* cubic Cu4ZrMg in F-43m, Mg_Zr[0] defect, calculated in a cell of 24 atoms: PBEsol density of states within about 0.4 eV of the Fermi level 0.475 states/eV per atom
* orthorhombic InNi5 in Cmmm, (1 0 0) face, d_slab = 5.5 Å: LDA density of states within about 0.2 eV of the Fermi level 1.688 states/eV per atom, spin polarisation near the Fermi level -56.73 %, largest spin moment on one atom 0.509 μB
* monoclinic RhNiCo2W2 in C2: PBEsol volume 12.5 Å³ per atom
* monoclinic Sn3Ge4Se2Te5 in Cm: rMS-RPBEl calculated gap between filled and empty levels 0.094 eV